Calculated properties

Task: estimate the DFT-r2SCAN result for AlSi on amorphous Al2O3 (remark: a learned potential made the glass; this method failed a lab check: effective work function on HfO₂).
Answer: effective work function 3.85 eV